Simulation summary

According to r2SCAN meta-GGA, Cu impurity in rhodium aluminide in Pm3̄m (rich limits set by the pure elements or spontaneous vacancies, ignoring other compounds) (remark: this method missed its lab check; this route is in doubt) has an equilibrium activation energy Q for diffusion via Rh vacancies in the Rh-rich limit, measured from its lowest-energy site of 7.88 eV and an equilibrium activation energy Q for diffusion via Rh vacancies in the Al-rich limit, measured from its lowest-energy site of 3.47 eV.